Computed values

formula; space group; case; method; remark; result
4H-silicon carbide; P6_3mc; Mg_Si–C_Si, Si(h) and Si(k) sites, total magnetization 3 μ_B (q = +1) and 2 μ_B (q = 0); DD-r²SCAN; "the spin is unsure; such values missed their lab check"; "relaxation energy (charge +1, from the geometry of charge 0) 0.32 eV; Huang Rhys factor (charge +1, from the geometry of charge 0) 5.1; effective phonon energy (charge +1, along the +1/0 configuration coordinate) 53 meV; relaxation energy (charge 0, from the geometry of charge +1) 0.35 eV; Huang Rhys factor (charge 0, from the geometry of charge +1) 5.2; effective phonon energy (charge 0, along the +1/0 configuration coordinate) 59 meV"
tetragonal strontium titanate; -; Vac_Ti center, overall spin moment 1 μB when the defect charge is -3, 0 μB when it is -4; r2SCAN; "one charge is never the lowest (negative U); one charge would lose its carrier to a band; depends on the cell's size; may include a distortion of the host itself; from an extrapolated curve; such values missed their lab check"; "relaxation energy (charge -3, from the geometry of charge -4) 1.25 eV; Huang Rhys factor (charge -3, from the geometry of charge -4) 36"
diamond cubic Si; Fd-3m; C on Si's site next to interstitial Cl, net spin 0 μB at charge +1 and 1 μB at charge 0; r2SCAN; such values missed their lab check; "relaxation energy (charge +1, from the geometry of charge 0) 0.17 eV; Huang Rhys factor (charge +1, from the geometry of charge 0) 6.3; effective phonon energy (charge +1, along the +1/0 configuration coordinate) 28 meV; effective phonon energy (charge 0, along the +1/0 configuration coordinate) 22 meV; emission width at 0 K (hole capture at charge 0) 0.16 eV"
diamond-cubic germanium; Fd-3m; Vac_Ge–B_Ge, overall spin moment 1 μB when the defect charge is -2, 0 μB when it is -3; HISS; "the pair isn't bound at some charges; such values missed their lab check"; "relaxation energy (charge -2, from the geometry of charge -3) 0.11 eV; Huang Rhys factor (charge -2, from the geometry of charge -3) 9.0; effective phonon energy (charge -2, along the -2/-3 configuration coordinate) 12 meV; relaxation energy (charge -3, from the geometry of charge -2) 0.17 eV; Huang Rhys factor (charge -3, from the geometry of charge -2) 13; effective phonon energy (charge -3, along the -2/-3 configuration coordinate) 13 meV"
cubic diamond (carbon); -; H_i–Sn_C, overall spin moment 1 μB when the defect charge is 0, 0 μB when it is -1; HSE06; "the pair isn't bound at some charges; such values missed their lab check"; "relaxation energy (charge 0, from the geometry of charge -1) 0.30 eV; Huang Rhys factor (charge 0, from the geometry of charge -1) 5.4; effective phonon energy (charge 0, along the 0/-1 configuration coordinate) 55 meV; relaxation energy (charge -1, from the geometry of charge 0) 0.34 eV; Huang Rhys factor (charge -1, from the geometry of charge 0) 5.4; effective phonon energy (charge -1, along the 0/-1 configuration coordinate) 64 meV"
β-gallium oxide; C2/m; Vac_Ga–S_O, Ga site: 4-fold O coordination, mean distance 1.84 Å, O site: 3-fold Ga coordination, mean distance 1.87 Å, net moment 0 μB (q = +1) and 1 μB (q = 0); HISS; "one charge is never the lowest (negative U); the same atoms are lower as another defect; a lower electronic state was found; it has rearranged away from the named sites; such values missed their lab check"; "relaxation energy (charge +1, from the geometry of charge 0) 3.15 eV; Huang Rhys factor (charge +1, from the geometry of charge 0) 42; effective phonon energy (charge +1, along the +1/0 configuration coordinate) 74 meV; effective phonon energy (charge 0, along the +1/0 configuration coordinate) 40 meV"
baddeleyite (zirconia); -; O_i center, overall spin moment 1 μB when the defect charge is +1, 0 μB when it is 0; r2SCAN; "one charge is never the lowest (negative U); from an extrapolated curve; such values missed their lab check"; relaxation energy (charge +1, from the geometry of charge 0) 0.98 eV
anatase (titanium dioxide); -; Al_Ti center, overall spin moment 1 μB when the defect charge is 0, 0 μB when it is -1; r2SCAN; "the same atoms are lower as another defect; from an extrapolated curve; such values missed their lab check"; "relaxation energy (charge 0, from the geometry of charge -1) 0.69 eV; Huang Rhys factor (charge 0, from the geometry of charge -1) 15"
quartz-type germanium dioxide; -; H_i center, overall spin moment 0 μB when the defect charge is +1, 1 μB when it is 0; HISS; "one charge is never the lowest (negative U); such values missed their lab check"; "relaxation energy (charge +1, from the geometry of charge 0) 2.69 eV; Huang Rhys factor (charge +1, from the geometry of charge 0) 100; effective phonon energy (charge +1, along the +1/0 configuration coordinate) 24 meV; effective phonon energy (charge 0, along the +1/0 configuration coordinate) 23 meV; emission width at 0 K (hole capture at charge 0) 0.60 eV"
m-hafnium oxide; -; H_i–Sn_Hf, total magnetic moment 1 μB for q = 0 and 0 μB for q = -1, metastable configuration at q = 0; r2SCAN; "one charge is never the lowest (negative U); it has rearranged away from the named sites; such values missed their lab check"; "relaxation energy (charge 0, from the geometry of charge -1) 1.45 eV; Huang Rhys factor (charge 0, from the geometry of charge -1) 44; effective phonon energy (charge 0, along the 0/-1 configuration coordinate) 28 meV; relaxation energy (charge -1, from the geometry of charge 0) 1.79 eV; Huang Rhys factor (charge -1, from the geometry of charge 0) 44; effective phonon energy (charge -1, along the 0/-1 configuration coordinate) 37 meV"
α-Al2O3; R-3c; N on O's site next to a vacancy of O, net spin 0 μB at charge +3 and 1 μB at charge +2, in a metastable form at charge +3; HSE06; "a lower electronic state was found; such values missed their lab check"; "relaxation energy (charge +3, from the geometry of charge +2) 2.11 eV; relaxation energy (charge +2, from the geometry of charge +3) 4.47 eV"
ZrSiO4; I41/amd; N on O's site, net spin 1 μB at charge +2 and 0 μB at charge +1, in a metastable form at charge +2; HSE06; "one charge is never the lowest (negative U); the same atoms are lower as another defect; such values missed their lab check"; "relaxation energy (charge +2, from the geometry of charge +1) 1.28 eV; Huang Rhys factor (charge +2, from the geometry of charge +1) 25; effective phonon energy (charge +2, along the +2/+1 configuration coordinate) 45 meV; relaxation energy (charge +1, from the geometry of charge +2) 1.43 eV; Huang Rhys factor (charge +1, from the geometry of charge +2) 26; effective phonon energy (charge +1, along the +2/+1 configuration coordinate) 50 meV"